At the PET-OMAD-S (machine-learned potential) level, Li2CdSiTe4 [I-4] shows a formation energy of -0.48 eV per atom.
At the PBE level, indium bismuthide (InBi) [P4/nmm] (remark: without LO-TO splitting) shows a highest zone-center phonon of 115 cm⁻¹.
According to PBE, MnFePt [Fmm2] has a magnetic moment of 0.00 μB per atom.
According to Stillinger-Weber (force field), Cd7SSe2Te4 [Cm] (+1.6% equibiaxial strain in (001)) has a volume of 31.2 Å³ per atom.
At the PBEsol level, Mn2SSe [P-6m2] (at p = 5 GPa) shows a change in volume of -12.59 %.
At the LDA level, defect chalcopyrite CdAl2Te4 shows a hole mass (harmonic mean over directions) of 0.267 m_e.
At the PBEsol level, HfPbSi2O8 [I-4m2] shows a density of 7.043 g/cm³, a mean distance to the nearest neighbour of 1.726 Å, a lattice constant a of 6.656 Å, a lattice constant c of 6.065 Å and a mean distance from the Pb site to its 8 nearest neighbours of 2.260 Å.
At the PBEsol level, BaCaTi2O6 [P4/mmm] (under uniaxial strain of +1% in the [001] direction) shows a volume of 12.0 Å³ per atom.